Simulation summary

Bi1 Nb2 Ni1 (space group No. 11); hybrid DFT (HSE06); volume 17.9 Å³/atom